1. gallium nitride, point defect Sb_N, charge +1, spin 1/2, about C1 symmetry, nucleus: Ga with 3 N at 1.93 Å and 1 Sb at 2.40 Å, 2.4 Å from the atom with the most spin: PBEsol on HSE06 geometries (remark: the isotropic part lacks core polarization) Fermi contact term for ⁶⁹Ga -30.8 MHz, anisotropic part (A∥ − a_iso)/2 of the ⁶⁹Ga hyperfine interaction -1.76 MHz
2. tetragonal dizirconium silicide (I4/mcm): RPBE + Boltzmann transport (remark: the same calculation in r2SCAN missed its lab check) electron-phonon resistivity at 373 K along [100] 43.2 μΩ-cm, electrical resistivity due to phonon scattering at 373 K, current along c 15.9 μΩ-cm, phonon-limited electrical resistivity at 373 K, averaged over directions 27.5 μΩ-cm
3. scission of surface-bound CHNH2 into surface-bound NH2 and CH on Pt(111): r2SCAN+rVV10//rev-vdW-DF2 (remark: the same calculation in rev-vdW-DF2 missed its lab check) E_a from the adsorbed reactant 1.34 eV
4. P42/nmc tetragonal Hf0.5Zr0.5O2, Ca on 3.12% of cation sites, compensating O vacancies on 1.56% of O sites, clamped to the polar phase's (001) plane at -1% biaxial strain, in its own lowest orientation, one quasi-random Zr16Hf15CaO63 cell: r2SCAN+rVV10 effective coordination number of Ca 6.7, average bond distance of Ca to its bonded neighbors 2.310 Å, effective coordination number of Hf 6.5, average bond distance of Hf to its bonded neighbors 2.128 Å, effective coordination number of Zr 6.7, average bond distance of Zr to its bonded neighbors 2.151 Å
5. amorphous InGaZnO_x (In/Ga/Zn molar ratio 1/3/6), Zn atom (bonded to 5 O; 3.89 Å from the defect) at interstitial H (charge -1; as H on metal; nearest metals Zn at 1.7 Å, Zn at 1.7 Å, Zn at 2.9 Å, Ga at 3.0 Å and Zn at 3.3 Å): HSE06 on r2SCAN geometries (remark: such values missed their lab check; a learned potential made the glass; usually not the lowest form at this charge; includes a lasting rearrangement of the glass) ⁶⁷Zn quadrupolar coupling constant C_Q 8.2 MHz
6. P substituting for Ni at the Σ5 (210)[001] symmetric tilt grain boundary in NiAl with the CsCl structure, substituting on the most open Ni site, one solute atom per 0.73 nm²: r2SCAN meta-GGA (remark: not checked against measurements) E_seg vs. substitutional solute in bulk NiAl (E_seg < 0: segregation favored) -0.48 eV
7. nitrogen incorporated in place of oxygen in a low-density amorphous InGaZnO4 network (mass density 4.75 g/cm³), at an O site originally bonded to Ga at 1.83 Å, Zn at 2.00 Å, In at 2.06 Å: HISS (remark: a learned potential made the glass; not checked against measurements, and a related check on crystals missed; a single hole may be bound too weakly; one site in one model) (+1/0) thermodynamic transition level below the conduction band edge 1.92 eV, (0/−1) thermodynamic transition level below the conduction band edge 0.64 eV, (+1/0) thermodynamic transition level above the valence band edge 1.63 eV, (0/−1) thermodynamic transition level above the valence band edge 2.91 eV
8. interstitial hydrogen in amorphous indium zinc oxide (In:Zn = 1:1), 162-atom sample no. 5: DD-PBE0 (remark: a learned potential made the glass; the activation energy is too high, to judge by measurements) E_m (long-range, from the deepest site), q = +1 1.38 eV
9. hydroxylated monoclinic HfO2 (-111) facet with 2.3 terminal OH and 2.3 μ-OH groups per nm², F atom (bonded to Hf of the surface) of reacted XeF2 (split into Xe (on Hf) and 2 × F (on Hf)), coverage 0.76 per nm²: r2SCAN ΔSCF on r2SCAN+rVV10 geometries (remark: its lab check passed, but had no case like this; other products may be lower) binding energy E_b of the fluorine 1s level with respect to the vacuum level of the surface without adsorbates (calibrated to one measured line) 688.70 eV
10. adsorbed NbI4 on Si-terminated NbSi2(10-12): detailed balance with unit sticking on r2SCAN+rVV10//rev-vdW-DF2 (remark: the same calculation in rev-vdW-DF2 missed its lab check on binding energies; the surface itself rearranges) common logarithm of the desorption rate coefficient k_des in s⁻¹ at 200 °C -27.6, common logarithm of the desorption rate coefficient k_des in s⁻¹ at 300 °C -19.6, common logarithm of the desorption rate coefficient k_des in s⁻¹ at 400 °C -14.0
11. a-Si3N4 surface bearing 4.3 NH2 groups and 4.3 NH groups per nm², reaction N-H* + Hf(OiPr)4 → N-Hf(OiPr)3* + iPrOH (Hf(OiPr)4 = tetraisopropoxohafnium) at a full inhibitor layer of acetic acid (bound by AcOH + NH2* → C2H3O2* + NH3; 4.3 per nm²), less one molecule per cell,, 1.16 nm² cell: ωB97M-V//r2SCAN+rVV10 (remark: not checked against measurements; its edge-sharing tetrahedra may be unusually reactive; one patch of a glass that a learned potential made; the slab has a lower form) saddle-point energy relative to the isolated reactants -0.47 eV, ΔE_TS = E_TS(with inhibitor) − E_TS(without inhibitor), best site on each surface 0.75 eV, reaction energy from the separated reactants to the adsorbed products -0.96 eV, reaction energy between isolated reactants and isolated products -0.70 eV
12. amorphous InGaZnO_x (In/Ga/Zn molar ratio 4/2/3), 12 O atoms (those within 4 Å of the defect) at an O vacancy (charge 0; the missing O was bonded to 3 In and 1 Zn; nearest metals In at 1.9 Å, In at 2.2 Å, Zn at 2.3 Å, In at 2.3 Å and Zn at 3.2 Å): r2SCAN meta-GGA (remark: not checked against measurements; a learned potential made the glass; it may ionize in a larger cell) mean initial-state ΔE_B(O 1s) relative to the same atoms with no defect 0.09 eV
13. aqueous reaction between Si(CH3)3(OSi(OH)3) and HCl yielding SiCl(CH3)3 plus Si(OH)4, undissociated molecules at 1 mol/L in pure water, no explicit solvent: LC-ωPBE-D3(BJ)/SMD//B3LYP-D4 (remark: checked against only a few measurements) ΔG_rxn at 25 °C -7.9 kJ mol⁻¹
14. cubic copper (Fm-3m), point defect He_i, most stable site, He next to 4 Cu, He taken from He gas: r2SCAN meta-GGA (remark: not checked against measurements) energy of solution ΔE_sol (ZPE not included) 4.16 eV, solution energy E_sol including zero-point energy 4.24 eV
15. P_Mo defect in a free-standing 2H-MoTe2 monolayer: r2SCAN+rVV10 (remark: such values missed their lab check) (−1/−2) thermodynamic transition level above the valence band edge 1.73 eV, (−1/−2) thermodynamic transition level below the conduction band edge -0.55 eV, ε(-1/-2) vs. vacuum -3.35 eV
16. a free-standing (11-20) film of 10 cation layers cut from wurtzite (P63mc) AlN, with 1 HF taken up on each face per 27 Å² cell: PBEsol on r2SCAN+rVV10 geometries (remark: not checked against measurements; sensitive to the arrangement of H) absolute vacuum-level difference between the two surfaces 0.01 eV
17. gas-phase dissociation GaMe(NHMe) → Ga(NHMe) + CH3: r2SCAN-D4//ωB97X-D3(BJ) (remark: not checked against measurements) bond dissociation energy D_0 1.14 eV
18. gas-phase dissociation GaMeBr → GaMe + Br: PBE0-D3(BJ)//ωB97X-D3(BJ) (remark: not checked against measurements) bond dissociation energy D_0 2.49 eV
19. Ge–O bond cleavage in GeCl2(OH)-OGeH3 (a cluster model of GeO2) by H2O2 in aqueous solution with the reagent's O–O bond left intact, 3 further explicit waters, etchant at 1 mol/L, associative path: LC-ωPBE-D3(BJ)/SMD//B3LYP-D4 (remark: this method missed its lab check) ΔG‡(25 °C, largest rise from reactants or any earlier minimum) 62.2 kJ mol⁻¹, decadic logarithm of the Eyring–Polanyi rate per bond in s⁻¹ at 25 °C with etchant at 1 mol dm⁻³ 1.9
20. reaction Co(Cp)* → Co* + (Cp)* on Al/Co-terminated CoAl(110): harmonic transition-state theory on optB88-vdW//rev-vdW-DF2 (remark: the same calculation in rev-vdW-DF2 missed its lab check on barriers; the program warned about an electronic state; a much lower path may exist; DFT didn't follow the whole path) log10 of the reverse rate constant in s⁻¹ at 300 °C, per site at unit coverages 8.6
21. bare (110) face of molybdenum, reaction C6H9* + H2O → hexyne + OH* at a full inhibitor layer of 3-hexyne (bound by hexyne → C6H9* + ½ H2; 3.3 per nm²), 1.54 nm² cell: rev-vdW-DF2//r2SCAN+rVV10 (remark: r2SCAN+rVV10 missed its lab check on layers' densities and losses) barrier height measured from the adsorbed state 0.47 eV, saddle-point energy relative to the isolated reactants 0.06 eV, reaction energy from the separated reactants to the adsorbed products -0.93 eV, reaction energy between isolated reactants and isolated products 1.03 eV, energy of desorption of the volatile product 1.95 eV
22. C2H2* dissociation to 2 CH* on Ir(111) pre-covered with 16.5 Si atoms/nm², 1.03 nm² cell: rev-vdW-DF2 (remark: this method missed its lab check on clean surfaces' barriers; the layer has a lower arrangement that the search missed; the surface itself rearranges; the layer is metastable) transition-state level on the energy profile, with the gas-phase reactant as zero -1.46 eV
23. Cr + Cu system (two neutral atoms in free space), lowest electronic state found, positive if the Cu end is positive: scalar-relativistic r2SCAN dipole moment at a separation of 2 Å -1.59 D, dipole moment at a separation of 2.2 Å -1.72 D
24. H-terminated In0.5Ga0.5P(001)-(2×2), reaction CH3(g) + H* → CH4(g) (abstraction by a radical) at a surface P atom, one H on each dimer, 1.28 nm² cell: RPBE//r2SCAN+rVV10 (remark: r2SCAN+rVV10 missed its lab check on barriers; no saddle was found; one random arrangement of the alloy) overall energy barrier including desorption (largest rise from any state to a later one) 0.02 eV